## ZrSi₃C₂Ge₂ [Cmm2, orthorhombic], 5 GPa
TPSS results
density of states within about 0.2 eV of the Fermi level: 0.215 states/eV per atom

## MgYAuIn [F-43m, cubic]
LAK results
density of states within about 0.2 eV of the Fermi level: 0.305 states/eV per atom
mean Fermi velocity: 8.987 10⁵ m/s

## Co₃Sn₃Si [Cm, monoclinic], under biaxial strain of +2% in the (001) plane
LAK results
density of states within about 0.2 eV of the Fermi level: 0.537 states/eV per atom

## Co₄ZnPb [P-6m2, hexagonal]
PBEsol results
density of states within about 0.2 eV of the Fermi level: 1.613 states/eV per atom
spin polarisation near the Fermi level: -68.19 %
largest spin moment on one atom: 1.634 μB

## AgCu2Sn [P-6m2], +0.8% biaxial strain in the (0001) plane
r2SCAN results
density of states within about 0.2 eV of the Fermi level: 0.398 states/eV per atom
mean Fermi velocity: 9.713 10⁵ m/s
energy relative to the unstrained cell: 1.037 meV/atom
mean in-plane stress, positive in tension: 1.099 GPa

## Ti₂Ag [P6₃/mmc, hexagonal]
LDA results
density of states within about 0.2 eV of the Fermi level: 1.829 states/eV per atom
largest spin moment on one atom: 0.000 μB

## Al2Sn [I4/mmm], on the lattice of Al2Pb
rev-vdW-DF2 results
remark: doubtful: it relaxed to a cell whose proportions differ from the given one's by over 8%
density of states within about 0.2 eV of the Fermi level: 0.481 states/eV per atom
mean Fermi velocity: 11.63 10⁵ m/s

## Ga3N2As [Imm2], +4.5% shear strain between [100] and [010]
PBE results
density of states within about 0.2 eV of the Fermi level: 0.047 states/eV per atom
energy relative to the unstrained cell: 4.153 meV/atom
shear stress: 1.971 GPa

## 1T-titanium(IV) selenide, 3 GPa
r2SCAN+D3(BJ) results
density of states within about 0.2 eV of the Fermi level: 0.251 states/eV per atom
mean Fermi velocity: 3.711 10⁵ m/s

## GaSbP₂ [P-4m2, tetragonal]
r2SCAN results
density of states within about 0.2 eV of the Fermi level: 0.452 states/eV per atom
mean Fermi velocity: 5.650 10⁵ m/s

## TaWC₂ [R-3m, rhombohedral], +3.6% [0001] uniaxial strain, lateral dimensions fixed
PBEsol results
density of states within about 0.2 eV of the Fermi level: 0.395 states/eV per atom
mean Fermi velocity: 7.360 10⁵ m/s

## Zr₂Ti₃N₅ [C2/m, monoclinic], 3 GPa
SCAN results
density of states within about 0.2 eV of the Fermi level: 0.397 states/eV per atom